| formula | case | method | remark | result |
|---|---|---|---|---|
| amorphous HfO2 film surface with an areal OH density of 6.7/nm² | reaction O-H* + HfCp(OMe)3 → O-Hf(C5H5)(OMe)2* + MeOH (HfCp(OMe)3 = (cyclopentadienyl)trimethoxohafnium) at a full inhibitor layer of bis(dimethylamino)dimethylsilane (bound by SiMe2(NMe2)2 + H* → SiC4H12N* + C2H7N; 1.7 per nm²), 1.19 nm² slab cell, gas phase at 10 Pa | transition-state theory on r2SCAN+rVV10 | not checked against measurements; from a constrained structure, not a true saddle; includes a rearrangement of the surface; one patch of a glass that a learned potential made; the top may be a constrained point on the way into the layer; with estimated vibrations | log10 of the site-normalized net reaction rate in s⁻¹ at 150 °C, with competing channels neglected -6.5; log10 of the site-normalized net reaction rate in s⁻¹ at 250 °C, with competing channels neglected -6.5; log10 of the site-normalized net reaction rate in s⁻¹ at 350 °C, with competing channels neglected -6.5 |
| low-cristobalite SiO2(101) carrying 4.9 Si-H moieties per nm² | reaction Mo(PhEt)2 → Mo(PhEt)* + PhEt (Mo(PhEt)2 = bis(ethylbenzene)molybdenum), lateral cell area: 1.63 nm² | rev-vdW-DF2//r2SCAN+rVV10 | r2SCAN+rVV10 missed its lab check on barriers; a lower path may exist; from a constrained structure, not a true saddle | reaction barrier from the adsorbed state 2.60 eV; TS energy relative to separated reactants 2.06 eV |
| bare TiN(100) surface | reaction EtI → C2H4I* + H* (by C-H scission, with the H going to the surface's N; EtI = iodoethane), lateral cell area: 1.16 nm² | r2SCAN+rVV10 | - | d_TS(H–N) of the bond formed in the reaction 1.23 Å; d_TS(C–H) of the bond cleaved in the reaction 1.49 Å; lower bound on the saddle-point imaginary frequency 1103 cm-1 |
| clean W(110) surface | reaction HfCp(NMe2)3 → C11H22HfN3* + H* (by C-H scission; HfCp(NMe2)3 = (cyclopentadienyl)tris(dimethylamido)hafnium) at a full inhibitor layer of octylphosphonic acid (bound by OctPO3H2 → PC8H18O3* + ½ H2; 5.4 per nm²), 1.48 nm² slab cell, gas phase at 10 Pa | transition-state theory on optB88-vdW//r2SCAN+rVV10 | not checked against measurements; a surface atom is drawn up, over an unknown barrier; from a constrained structure, not a true saddle; with estimated vibrations | log10 of the first-order rate constant for reaction of the adsorbed species, in s⁻¹, at 250 °C -98.4 |